First-principles data

compound  case  functional  remark  average distance from V to its nearest neighbors [Å]  V offset from the regular lattice position [Å]  magnetic moment per dopant atom [Bohr magnetons]  average bond length of the replaced host atom before doping [Å]  average linear lattice strain if the cell were allowed to relax [%]  dopant lattice expansion coefficient β = (Δa/a)/N [Å3]
3C-SiC (F-43m) with V on 6.25% of the Si sites (3.0×10²¹ cm⁻³)  periodic array of neutral dopants, at the undoped r2SCAN lattice, site symmetry -42m  r²SCAN  not checked against measurements; another form is close in energy, and other methods may prefer it  1.965  0.00  1  1.887  0.394  1.30